- AlSnO3 (space group P-31m, trigonal): MACE-MPA-0+D3(BJ) (machine-learned potential) heat of formation -2.30 eV atom⁻¹
- Ba2SrCaSe4 (space group P2/m): r²SCAN-L (remark: doubtful: it includes the strain energy of another functional's geometry) heat of formation -2.24 eV atom⁻¹
- Ag5Cu3 (space group R3m, rhombohedral): r²SCAN heat of formation 0.10 eV atom⁻¹
- Sr2CdO3 (space group Immm, orthorhombic): rVV10 (remark: doubtful: it includes the strain energy of another functional's geometry) heat of formation -2.38 eV atom⁻¹
- Ti2InS (space group R-3m, rhombohedral): HSE06 heat of formation -0.81 eV atom⁻¹
- TiNb3NiCu3 (space group Pmm2, orthorhombic): SevenNet-0 (machine-learned potential) (remark: doubtful: it relaxed to a cell whose proportions differ from the given one's by over 8%) heat of formation -0.06 eV atom⁻¹
- Sr2NbO4 (space group I4/mmm): MACE-MPA-0 (machine-learned potential) heat of formation -2.90 eV atom⁻¹
- BaSrGe3 (space group Cmcm, orthorhombic): r²SCAN+D3(BJ)-ATM heat of formation -0.64 eV atom⁻¹
- InMnF3 (space group C2/m): HSE06 (remark: not the ground state) heat of formation -2.38 eV atom⁻¹
- SnBi3AsS7 (space group Cm, monoclinic): r²SCAN (remark: doubtful: it includes the strain energy of another functional's geometry) heat of formation -0.32 eV atom⁻¹
- KNaLiAu3P2 (space group R3m, rhombohedral): vdW-DF-cx heat of formation -0.37 eV atom⁻¹
- UPtSn (space group P-62m, hexagonal): HSE06 (remark: doubtful: it includes the strain energy of another functional's geometry) heat of formation -1.00 eV atom⁻¹